{"formula": "AsGa₃P₂", "sg": "P3m1", "case": "(112̄0) slab, 5.8 Å film", "xc": "DFT-PBEsol", "electron affinity (EA) [eV]": 5.01}
{"formula": "GeTe₃W", "case": "two-dimensional (2D) nanosheet", "xc": "DFT-PBEsol", "electron affinity (EA) [eV]": 4.28}
{"formula": "GeP", "sg": "C2/m", "case": "two-dimensional (2D) nanosheet, 2 layers", "xc": "DFT (LDA)", "electron affinity (EA) [eV]": 4.26}
{"formula": "As₃In₅P₂", "sg": "R3m", "case": "(112̄0) slab, 6.4 Å film", "xc": "DFT (LDA)", "electron affinity (EA) [eV]": 4.72}
{"formula": "GaInSe₂", "sg": "R3m", "case": "two-dimensional (2D) nanosheet, 2 layers", "xc": "PBE0@PBE", "remark": "doubtful", "electron affinity (EA) [eV]": 3.81}
{"formula": "AlBN₂", "sg": "R3m", "case": "(112̄0) slab, 7.2 Å film", "xc": "HSE03", "electron affinity (EA) [eV]": 2.74}
{"formula": "antifluorite Li₂Se", "case": "(111) slab, 13.7 Å film", "xc": "DFT-HSE06", "electron affinity (EA) [eV]": 1.15}
{"formula": "1T-Se₂Sn", "sg": "P3̄m1", "case": "two-dimensional (2D) nanosheet, 1 layer", "xc": "PBE+D3", "electron affinity (EA) [eV]": 5.36, "experiment": "Se2Sn (P-3m1): electron affinity = 5.18 eV (n-type)"}